DFT results

r2SCAN+rVV10 run on praseodymium oxytelluride (I4/mmm, No. 139) finished: bulk modulus K = 79 GPa
r2SCAN's bands fitted to HSE06's (with spin-orbit coupling) run on Al2N4SnZn (I-4, No. 82), temperature: 600, bands: hse06, doping: 21 finished: HSE06+SOC band gap of the bands used (negative for band overlap) = 3.08 eV